Calculated properties

rhombohedral HfZr in R-3m by PBE => lattice constant a 3.187 Å, lattice constant c 15.62 Å, density 9.776 g/cm³, mean distance to the nearest neighbour 3.187 Å, shortest distance from Zr to another atom 3.187 Å
orthorhombic Hf3ZrTiN5 in Imm2, -1.5% isotropic strain within the (001) plane by r2SCAN => lattice constant a 3.123 Å, lattice constant b 4.419 Å, lattice constant c 16.03 Å, density 11.18 g/cm³, mean distance to the nearest neighbour 2.201 Å, shortest distance from Zr to its first shell of neighbours 2.209 Å
monoclinic La3Co4In4 in C2/m by PBE => lattice constant a 15.51 Å, lattice constant b 4.792 Å, lattice constant c 6.689 Å, β of the conventional cell 105.3 °
CdI2-type hafnium(IV) selenide, -1.5% [11-20] uniaxial strain by PBE+D3(BJ) => lattice constant a 3.710 Å, lattice constant c 6.080 Å, density 7.779 g/cm³, mean distance to the nearest neighbour 2.661 Å, shortest distance from Hf to its first shell of neighbours 2.661 Å, longest distance from Hf to its first shell of neighbours 2.672 Å [experiment: unstrained HfSe2 (P-3m1): density = 7.46 g/cm³; unstrained HfSe2 (octahedral coordination, P-3m1): a = 3.748, c = 6.159 Å]